1. α-cristobalite SiO2(101) with 4.9 single silanols per nm², band of the antisymmetric C-H stretch of CH3 bonded to C (4 modes per cell) at the reacting site after the step O-H* + Ru(EtCp)(dmpd) → O-Ru(dmpd)* + EtCpH (dmpd = 2,4-dimethylpentadienyl), 1.6 nm² cell: PBEsol (remark: such values missed their lab check in r2SCAN+rVV10; the product may have lower forms) harmonic vibrational frequency (intensity-weighted average) 3018 cm^-1